First-principles data

- monoclinic MnI2 (manganese diiodide) in No. 12, +1.2% uniaxial strain along [010]: rev-vdW-DF2 lattice parameter a 7.088 Å, b 4.132 Å, c-axis length 6.727 Å, crystallographic density Dx 5.204 g/cc, mean nearest-neighbor separation 2.887 Å, minimum distance from Mn to its nearest neighbors 2.887 Å [lab value: unstrained MnI2 (P-3m1): density = 5.01 g/cm³]